First-principles data

[PBEsol] ScV2Al4 in #139, (001) surface: work function Φ = 4.2 eV
[r²SCAN+rVV10] LaInO in P4/nmm, (100) surface: work function Φ = 2.4 eV
[r²SCAN+rVV10] Cs3O in P63/mcm, (11-20) surface: work function Φ = 1.8 eV
[r2SCAN] ScAu in Pm-3m, (211) surface: work function Φ = 3.5 eV
[r2SCAN] Hf3TaN2 in Cmcm, (010) surface: work function Φ = 3.8 eV
[r2SCAN] Er2Fe3Al in #166, (01-15) surface: work function Φ = 3.5 eV
[r2SCAN] antiperovskite Sc3SnC, (110) surface: work function Φ = 2.6 eV
[r2SCAN] Sm2TlTe in #225, (110) surface: work function Φ = 3.5 eV
[r2SCAN] Rh6Sn4B in P63/mmc, (0001) surface: work function Φ = 4.7 eV
[r2SCAN] GdZnGa in P63/mmc, (11-24) surface: work function Φ = 3.5 eV
[r2SCAN] Nb4CrSi3 in #140, (301) surface: work function Φ = 4.1 eV
[r2SCAN] MoGeAs in C2/m, (10-1) surface: work function Φ = 4.8 eV
[r²SCAN+rVV10] SrPd5 in #191, (30-31) surface: work function Φ = 4.1 eV
[r2SCAN] Ti2CAs in #194, (10-10) surface: work function Φ = 4.6 eV
[r2SCAN] ScAgSn2 in #123, (212) surface: work function Φ = 4.1 eV
[PBEsol] RuBe4 in #63, (130) surface: work function Φ = 4.8 eV
[r2SCAN] NaBa2O in #67, (021) surface: work function Φ = 2.4 eV
[r2SCAN] B2 CoAl in Pm-3m, (210) surface: work function Φ = 4.3 eV
[PBEsol] SrNiIn4 in #63, (110) surface, no spin: work function Φ = 3.5 eV
[r2SCAN] Nb8Ru in #139, (631) surface: work function Φ = 3.7 eV
[r2SCAN] Sc5Ge4 in #62, (101) surface: work function Φ = 4.1 eV
[r2SCAN] Y4P3 in #166, (0001) surface: work function Φ = 4.0 eV
[r2SCAN] Gd2BiO2 in #139, (001) surface: work function Φ = 5.3 eV
[r2SCAN] V3BO6 in Pnma, (011) surface: work function Φ = 4.0 eV